Calculated properties

Crystal  Theory  Volume [Å³/atom]
cubic zinc peroxide  DFT-PBEsol  9.7